CaGaGeH(11-20) (space group P3m1), 10.4 Å thin film by r2SCAN → electron affinity 3.60 eV
GaSb, (110)-oriented slab, around 9 Å in thickness by PBE → electron affinity 3.92 eV
MgTa2O6(001) (space group P42/mnm), 4.6 Å thin film by PBE → electron affinity 5.56 eV
B1 ZnO(001), 10.7 Å thin film by PBE → electron affinity 4.25 eV [experimental value: ZnO (P63mc): electron affinity 4.35 eV (approximate)]
ordered GaTe0.75Se0.25, 2D sheet by HSE06@PBE (remark: doubtful) → electron affinity 3.73 eV
Bi4Sb2Te9 (space group C2/m), 2D sheet, 1 layer thick by PBE+D3(BJ) → electron affinity 4.28 eV
rocksalt NaF(001), 13.9 Å thin film by revPBE+D3(BJ) → electron affinity 0.99 eV
MnBi2Te4, neutral Te vacancy (next to 3 Bi) in a sheet, 28-atom cell by PBEsol (remark: doubtful) → electron affinity 4.39 eV
AlN, 2D sheet by PBE+D3 → electron affinity 2.30 eV
ordered Cd0.5Zn0.5Se(11-20) (space group R3m), 8.3 Å thin film by PBEsol → electron affinity 4.14 eV
Hg2SSe (space group P3m1), (11-20) surface, 4.3 Å film by PBE → electron affinity 4.16 eV
BAlP2(11-20) (space group R3m), 8.8 Å thin film by HSE06 → electron affinity 4.35 eV
ordered Ga0.4Al0.6As0.4Sb0.6(010) (space group Cm), 6.4 Å thin film by PW91 → electron affinity 4.64 eV
CuI (space group P3m1), sheet, 1 layer by r2SCAN → electron affinity 2.42 eV [experimental value: CuI (F-43m): electron affinity 2.1 eV]
In2NP(11-20) (space group P3m1), 5.8 Å thin film by HSE06 → electron affinity 4.41 eV
LaOI (space group P4/nmm), 2D sheet, 2 monolayers by HSE06 → electron affinity 2.48 eV
ordered CdI1.5Cl0.5 (space group R-3m), 2D sheet, 1 layer thick by MS2 → electron affinity 3.93 eV
Mg3P2(111) (space group Pn-3m), 3.5 Å thin film by r2SCAN → electron affinity 2.62 eV
ordered AlP0.5As0.5(11-20) (space group R3m), 6.0 Å thin film by LDA → electron affinity 5.31 eV
zincblende AlP(110), 3.9 Å thin film by PBE → electron affinity 3.75 eV
rocksalt NaCl(001), 8.4 Å thin film by LDA → electron affinity 1.33 eV [experimental value: NaCl (Fm-3m): electron affinity 0.5 eV (single crystal, from Ag vacuum threshold minus Ag contact barrier, internal photoemission threshold)]
InGaAlAs3(010) (space group Imm2), 6.2 Å thin film by PBEsol → electron affinity 4.85 eV
ordered Cd0.25Zn0.75S0.5Se0.5(11-20) (space group P3m1), 10.0 Å thin film by PBE0@PBE → electron affinity 3.46 eV
Ga3PAsSb(11-20) (space group P3m1), 6.1 Å thin film by PBE → electron affinity 4.66 eV